Simulation summary

| Compound | Case | Theory | Remark | Substitution energy of I for Si (I referenced to gas-phase HI minus ½ H₂, Si to solid Si) [eV] | seg. energy (ref. like site at depth 4.9 Å, negative favors this site) [eV] |
|---|---|---|---|---|---|
| I in place of one Si atom in the top plane of the Ni/Si-terminated NiSi(111) surface | axes b < a < c, I relaxes off the site | BEEF-vdW on rescaled rev-vdW-DF2 geometries | the same calculation in rev-vdW-DF2 missed its lab check on pure metals | -0.43 | -3.93 |